Compound, Symmetry, Theory, Total magnetic moment per atom [Bohr magnetons per atom]
LiFe2O3, P2, r2SCAN+U+rVV10, 0.0